Calculated properties

We ran r2SCAN+rVV10 on the reaction Si2Cl6 → SiCl3* + SiCl3* (dissociative adsorption; SiCl3 = trichlorosilyl) on bare GaN(10-10) (0.99 nm² cell) (remark: charges from the smooth valence density) and found that its total Bader charge of the atoms that came from the gas (after the step, with any gaseous product gone) is 0.43 e.
When the etch step (*O)3SiF + H2O(g) → (*O)2SiF(OH) + *OH (H2O breaking the Si-O back bond) on a-SiO2 with F at an areal density of 4.1 × 10¹⁴ cm⁻² (at the Si that starts bonded to F at 1.56, O at 1.61, O at 1.62 and O at 1.64 Å, whose 1.62 Å bond breaks, 1.45 nm² cell) is calculated with r2SCAN+rVV10 (remark: one patch of a glass that a learned potential made; one site of one small amorphous model; the surface is metastable, as it has a lower form; charges from the smooth valence density), the sum of the Bader charges of the atoms from the gas phase at the TS is -0.01 e and the Bader charge summed over all atoms from the incoming gas in the adsorbed-product configuration is -0.09 e.